| Crystal | Space group | System | Method | Remark | Result |
|---|---|---|---|---|---|
| MgCdZn2Te4 | I-4 | - | PET-MAD-S 1.6 (machine-learned potential) | - | transverse elastic wave velocity in the polycrystal 1.836 km s⁻¹; θ_D from elastic constants 194.2 K |
| Sc2S3 | C2/m | -2.25% uniaxial strain along [010] | GGA-PBEsol | - | strain energy 3.845 meV atom⁻¹; uniaxial tensile stress (negative in compression) -2.690 GPa |
| GaHg₂CuSe₂S₂ | P1 | - | r2SCAN+rVV10+SOC | - | mean atomic volume 23.1 Å^3/atom |
| LiNi₅ | P4/mmm | - | HSE | - | mean atomic volume 11.2 Å^3/atom |
| Ag3LuBr6 | R3 | - | r²SCAN | - | static dielectric constant ε_0 10.2 |
| TiIn₂F₆ | C2/m | - | optB88-vdW | doubtful: it relaxed to a cell whose proportions differ from the given one's by over 8% | ΔH_f -2.97 eV atom⁻¹ |
| CuAgCoTi | P4mm | at 8 GPa | HSEsol | - | density of states within about 0.2 eV of the Fermi energy 0.700 states/eV per atom; Fermi-surface average of v_F 2.757 10⁵ m/s |
| B₂AsP | Cm | - | MS-B86bl | - | ΔH_f -0.26 eV atom⁻¹ |